First-principles data

Within HISS, Al on Zr's site near the interface of amorphous ZrO2 on amorphous Al2O3 (2.7 Å into the amorphous ZrO2 from interface 1, at a site bonded to 8 O) (remark: one site in one model; a metastable level in HSE06; includes a wider rearrangement of the stack; involves a charge at which the stack's own anions bond to each other; the same calculation in HSE06 missed its lab check) is found to have a trap energy E_T − E_V for the +1/0 transition, with respect to the a-ZrO2 valence band of 2.43 eV.